α-Al2O3 (R-3c), Cl on O's site next to Y on Al's site, charge 0, spin 1/2, about C1 symmetry, nucleus: Al with 5 O at 1.78 to 2.03 Å and 1 Cl at 2.12 Å, 4.15 Å from the atom with the most spin by PBEsol on HSE06 geometries (remark: this charge is never the stable one; the isotropic part lacks core polarization) => isotropic ²⁷Al hyperfine coupling a 163 MHz, axial ²⁷Al hyperfine coupling b (A∥ = a + 2b) 2.54 MHz
wurtzite AlN, O(N)–O(N) pair, charge -1, spin 1/2, about C1 symmetry, nucleus: Al with 3 N at 1.94 to 1.98 Å and 1 Al at 2.54 Å, 3.0 Å from the atom with the most spin by r2SCAN on HSE06 geometries (remark: this charge is never the stable one; the isotropic part lacks core polarization) => isotropic ²⁷Al hyperfine coupling a -76.6 MHz, axial ²⁷Al hyperfine coupling b (A∥ = a + 2b) 12.6 MHz